Calculated properties

compound	symmetry	case	functional	remark	result
Cu6InSn	P-6m2	-	PBEsol	without LO-TO splitting	top zone-centre optical mode 227 1/cm
ordered Mg0.5Zn0.5O	P-4m2	under 1.5 GPa	PBEsol	-	lowest zone-centre optic mode frequency (negative when imaginary) 180.3 1/cm; average lattice thermal conductivity at 300 K 41.71 W/m-K; in-plane (⊥ c) lattice thermal conductivity at 300 K 45.80 W/m-K; lattice contribution to the c-axis thermal conductivity at 300 K 33.54 W/m-K; average lattice thermal conductivity of the isotopically pure crystal at 300 K 45.59 W/m-K
Ti2TaNb3	Cmmm	on the lattice of Ti2TaMo3	PBEsol	without LO-TO splitting	top zone-centre optical mode 244 1/cm
AlB4N5	I-4	under 6 GPa	GFN1-xTB (tight binding)	-	atomic volume 6.8 Å^3/atom
TaPd	P4/nmm	-1.5% biaxial strain in the (001) plane	PBEsol+SOC	-	average DOS within approximately ±0.2 eV of the Fermi level 0.575 states/eV per atom
Mg2ScPd2	C2/m	-	PBEsol	-	heat of formation -0.61 eV atom⁻¹
La2Ti2O7	C2/m	-	AM05	-	heat of formation -3.36 eV atom⁻¹
Mg2Ga	P4/nmm	-	PBEsol	-	(ρλ)_c 20.42 10⁻¹⁶ Ω m²
TiSnPtSe6	P3m1	-	rVV10	-	incompressibility 42 GPa
Ru2GeAl	P4/mmm	-	optB86b-vdW	-	average DOS within approximately ±0.2 eV of the Fermi level 0.501 states/eV per atom; average vF 4.747 10⁵ m/s
Lu2AsBi	R-3m	-	MACE-MPA-0 (machine-learned potential)	-	heat of formation -1.09 eV atom⁻¹
RbCsMgCl4	I4mm	-	optB88-vdW	-	atomic volume 30.6 Å^3/atom